When gaseous C8H7 (SMILES [CH]=Cc1ccccc1) is calculated with ωB97M-V//ωB97X-D3(BJ) (remark: not checked against measurements), the adiabatic electron affinity is 1.27 eV. When gaseous SiMe2 (name: dimethylsilicon) is calculated with PBE0-D3(BJ)//ωB97X-D3(BJ) (remark: this method's mean absolute error is over its lab check's limit), the adiabatic electron affinity is 0.55 eV. When gaseous SiF2(acac) (name: (acetylacetonato)difluorosilicon) is calculated with ωB97M-V//ωB97X-D3(BJ) (remark: not checked against measurements), the adiabatic electron affinity is 0.41 eV. When gaseous Si(NsBu2) (name: (di-sec-butylamido)silicon) is calculated with r2SCAN-D4//ωB97X-D3(BJ) (remark: not checked against measurements; a ground state's spin is unsure), the adiabatic electron affinity is 0.37 eV and the VDE of the anion is 0.47 eV.